Computed values

| crystal | symmetry | system | functional | remark | result |
|---|---|---|---|---|---|
| Os₇Sc₄Ge₆ | Im-3m | neutral Os monovacancy (6-fold site), 34-atom cell | r²SCAN | - | N(E) within ~0.4 eV of EF 0.644 states/eV per atom |
| ordered Tl₈Al₀.₅Ga₀.₅ | C2/m | - | GGA-PBEsol | - | N(E) within ~0.4 eV of EF 0.443 states/eV per atom; mixing enthalpy with respect to I4/mmm Tl₈Al and I4/mmm Tl₈Ga -0.089 meV/atom |
| Ni₂Pt₂W | C2/m | - | r²SCAN | - | N(E) within ~0.4 eV of EF 0.845 states/eV per atom |
| Al₃RuHf₂ | R-3m | neutral interstitial C atom, 24-atom cell | GGA-PBEsol | - | N(E) within ~0.4 eV of EF 0.666 states/eV per atom |
| PtTa2Se6 | - | sheet | HSE | - | N(E) within ~0.4 eV of EF 0.133 states/eV per atom |
| PtIrRuMo₃ | Amm2 | neutral antisite Ru on the Pt sublattice (site 1 of 2), 36-atom cell | N12 | - | N(E) within ~0.4 eV of EF 0.853 states/eV per atom |
| Sr2Zn5Ge3 | Cmm2 | - | r2SCAN+SOC | - | N(E) within ~0.4 eV of EF 0.238 states/eV per atom |
| Cr₂W₃N₅ | P-6m2 | substitutional Ti on the W site (site 2 of 2), 1 in 12 | r2SCAN+SOC | - | N(E) within ~0.4 eV of EF 0.668 states/eV per atom |
| Mo₂TiWS₈ | P3m1 | substitutional Cr on the Mo site (site 1 of 2), 1 in 6 | GFN1-xTB (tight binding) | doubtful: it relaxed to a cell whose proportions differ from the given one's by over 8% | N(E) within ~0.4 eV of EF 0.287 states/eV per atom |
| InMgCa | I4/mmm | neutral interstitial H atom, 30-atom cell | GGA-PBEsol | - | N(E) within ~0.4 eV of EF 0.644 states/eV per atom |
| Cr2Ir3Rh9Pd2 | Fmm2 | - | r²SCAN | - | N(E) within ~0.4 eV of EF 1.041 states/eV per atom; spin polarization near the Fermi level 19.75 %; maximum local spin moment 2.629 Bohr magnetons; mixing enthalpy with respect to P4/mmm CrRh₆Pd and P4/mmm CrIr₆Pd -5.713 meV/atom |
| Co3Pd2 | P3m1 | Fe substituting for Co (site 6 of 6), 16.7% Fe | TM | - | N(E) within ~0.4 eV of EF 0.857 states/eV per atom; spin polarization near the Fermi level -59.69 %; total magnetization of the cell 12.98 Bohr magnetons; maximum local spin moment 2.882 Bohr magnetons |
| BiGaNi₅ | P4/mmm | substitutional Ge on the Bi site, 1 in 4 | GGA-PBEsol | - | N(E) within ~0.4 eV of EF 0.777 states/eV per atom |
| Sn₂Si₆C₇Ge | R3m | - | GFN1-xTB (tight binding) | - | N(E) within ~0.4 eV of EF 0.058 states/eV per atom |
| CuPt₇Ni | Imm2 | - | r²SCAN | - | N(E) within ~0.4 eV of EF 1.406 states/eV per atom; mixing enthalpy with respect to I4/mmm Ni₈Cu and I4/mmm Pt₈Cu -1.829 meV/atom |
| SnRu₅Sc₆ | C2/m | substitutional W on the Sc site (9-fold site), 1 in 12 | HISS | - | N(E) within ~0.4 eV of EF 0.254 states/eV per atom |
| ZnNi₃Ca₂Si₄ | P-4m2 | neutral Si monovacancy (site 1 of 3), 30-atom cell | GGA-PBEsol | - | N(E) within ~0.4 eV of EF 0.494 states/eV per atom |
| C54 TiSi₂ | - | substitutional Mg on the Ti site, 1 in 12 | r²SCAN | - | N(E) within ~0.4 eV of EF 0.358 states/eV per atom |
| Au | Im-3m | Ni substituting for Au, 6.25% Ni | GGA-PBEsol | - | N(E) within ~0.4 eV of EF 0.407 states/eV per atom |
| CoPtNi3Al5 | P4mm | neutral Co-on-Al antisite (site 5 of 5), 40-atom cell | GGA-PBEsol | - | N(E) within ~0.4 eV of EF 0.561 states/eV per atom; spin polarization near the Fermi level -13.09 %; total magnetization of the cell 1.078 Bohr magnetons; maximum local spin moment 1.224 Bohr magnetons |
| HfZrAg | P4/nmm | Pb substituting for Ag, 1 in 8 | BEEF-vdW | - | N(E) within ~0.4 eV of EF 0.908 states/eV per atom |
| TaIrRhCo | P-1 | - | GGA-PBEsol | - | N(E) within ~0.4 eV of EF 0.702 states/eV per atom; isotropic shear modulus μ (Hill approximation) 177.7 GPa; Young's modulus (Voigt–Reuss–Hill average) 446.3 GPa; Poisson's ratio νH in the Hill approximation 0.256; polycrystalline P-wave velocity 5.753 km/s; speed of sound (shear waves, polycrystal) 3.295 km/s |
| NbS | P3m1 | substitutional Ni on the Nb site, 1 in 18 | GGA-PBEsol | - | N(E) within ~0.4 eV of EF 0.527 states/eV per atom |
| Mg3La3AuIn2 | P31m | neutral La vacancy, 27-atom cell | AM05 | - | N(E) within ~0.4 eV of EF 0.883 states/eV per atom |
| L10 IrV | - | substitutional Ni on the Ir site, 1 in 16 | r2SCAN+rVV10 | - | N(E) within ~0.4 eV of EF 0.975 states/eV per atom |
| Ti8CoRhAl6 | P1 | - | r²SCAN | - | N(E) within ~0.4 eV of EF 0.806 states/eV per atom |
| ordered In₀.₅Al₀.₅S | C2/m | - | GGA-PBEsol | - | N(E) within ~0.4 eV of EF 0.074 states/eV per atom |
| HfZrAsP | P63mc | Cl substituting for P, 1 in 8 | mTASK | - | N(E) within ~0.4 eV of EF 0.279 states/eV per atom |
| Y8As3Te4Se | R-3m | Lu substituting for Y (next to 3 As and 3 Te), 1 in 16 | r2SCAN+SOC | - | N(E) within ~0.4 eV of EF 0.378 states/eV per atom |
| CdSe | Fm-3m | substitutional Mn on the Cd site, 1 in 16 | r²SCAN | - | N(E) within ~0.4 eV of EF 0.188 states/eV per atom; spin polarization near the Fermi level 27.80 %; total magnetization of the cell 4.935 Bohr magnetons; maximum local spin moment 4.434 Bohr magnetons |
| C40 VSi2 | P6222 | - | GGA-PBEsol | - | N(E) within ~0.4 eV of EF 0.475 states/eV per atom |
| CuPd₁₄Mn | P4/mmm | neutral Pd monovacancy (site 3 of 5), 32-atom cell | MS0 | - | N(E) within ~0.4 eV of EF 1.095 states/eV per atom; spin polarization near the Fermi level -14.27 %; total magnetization of the cell 17.39 Bohr magnetons; maximum local spin moment 4.169 Bohr magnetons |